Calculated properties

* CoNi14Pd [Amm2]: r2SCAN meta-GGA magnetization 0.84 T, spin polarisation at the Fermi level -76 %
* Fe5Pt4 [I4/mmm, #139]: r2SCAN meta-GGA magnetization 1.58 T, spin polarisation at the Fermi level -23 %
* KPuVO5 [C2/c]: r2SCAN meta-GGA magnetization 0.35 T
* TiNbMn2 [P4/mmm]: r2SCAN meta-GGA magnetization 0.13 T, spin polarisation at the Fermi level -45 %
* SrRhF6 [R-3, #148]: r2SCAN meta-GGA magnetization 0.094 T
* RbK2CeBr6 [P21/c, #14]: r2SCAN+U magnetization 0.030 T
* CaMn7O12 [Im-3, #204]: r2SCAN+U magnetization 1.56 T, spin polarisation at the Fermi level 100 %
* Tl2AlCr2Se6 [C2/m, #12]: r2SCAN meta-GGA magnetization 0.24 T, spin polarisation at the Fermi level 56 %
* RbCu2F4 [I41/a, #88]: r2SCAN meta-GGA magnetization 0.11 T, spin polarisation at the Fermi level -100 %
* GdAg3Br6 [C2, #5]: r2SCAN+rVV10 magnetization 0.29 T
* GdZnGa [P63/mmc]: r2SCAN meta-GGA magnetization 1.41 T, spin polarisation at the Fermi level -1 %
* Ba4LaPt3O12 [C2/m, #12]: r2SCAN meta-GGA magnetization 0.036 T, spin polarisation at the Fermi level -69 %
* Fr3P2 [C2/c, #15]: r2SCAN+rVV10 magnetization 0.059 T, spin polarisation at the Fermi level -100 %
* MoNi2Rh2 [C2/m]: r2SCAN meta-GGA magnetization 0.16 T, spin polarisation at the Fermi level -18 %
* MnPtAl [P63/mmc, #194]: r2SCAN meta-GGA magnetization 1.05 T, spin polarisation at the Fermi level -1 %
* Ce2W2N5H [Amm2, #38]: r2SCAN meta-GGA magnetization 0.16 T, spin polarisation at the Fermi level 60 %